DFT results

Ti6TaIn5(010) surface [Cmmm], 19.7 Å slab | GGA-PBEsol | WF 4.36 eV
barium thiosilicate [Ama2], aluminum at the silicon position, site fraction 1/4 | MACE-MPA-0 (machine-learned potential) | ΔE_sub -0.57 eV
ordered Cd0.5Hg0.5Te, atomically thin sheet | HSE06 | conduction band minimum below the vacuum level 3.59 eV
Mg2ZnS2Se [Cmc2_1], gallium at the zinc position, site fraction 1/8 | HISS | calculated largest gap near E_F 3.000 eV | calculated energy gap between occupied and unoccupied states 0.705 eV | net magnetic moment of the simulation cell (spin only) 1 μ_B | highest spin magnetic moment among all atomic sites 0.281 μ_B
BaV3O8 [P2_1/m], sulfur at the oxygen position (site 3 of 6), site fraction 1/32 | GGA-PBEsol | ΔE_sub 3.71 eV
wurtzite zinc selenide, ruthenium at the zinc position, site fraction 1/18 | DD-r²SCANH (remark: doubtful: a missing or small moment may come from starting with too little spin, or none) | net magnetic moment of the simulation cell (spin only) 2 μ_B | highest spin magnetic moment among all atomic sites 1.455 μ_B
PdPtSb2 [P-3m1] | HSE06 | density of electronic states g(E) within roughly 0.2 eV on either side of the Fermi level 0.388 states/eV per atom | mean magnitude of the group velocity on the Fermi surface 8.626 10⁵ m/s
RuNi4Al5(110) surface [P4/mmm], 8.2 Å slab | r²SCAN | WF 4.82 eV
W5TaMo3 [Imm2] | GGA-PBEsol | density of electronic states g(E) within roughly 0.4 eV on either side of the Fermi level 0.468 states/eV per atom | enthalpy of mixing ΔH_mix from the I4/mmm end members W5Mo4 and W5Ta4 -35.38 meV per atom
Hf2Se3 [P2_1/m], neutral native selenium interstitial, 30 atoms/cell | r²SCAN | maximum change in position of a host atom 0.559 angstrom
Fe2CoAl4 [I4/mmm], tin at the aluminum position, site fraction 1/16 | optPBE-vdW (remark: doubtful: it includes the strain energy of another functional's geometry) | ΔE_sub 1.21 eV
Mn6Ge2P [P-62m], indium at the germanium position, site fraction 1/6 | optB88-vdW | density of electronic states g(E) within roughly 0.4 eV on either side of the Fermi level 0.883 states/eV per atom | near-E_F spin polarization 39.94 % | net magnetic moment of the simulation cell (spin only) 26.48 μ_B | highest spin magnetic moment among all atomic sites 2.714 μ_B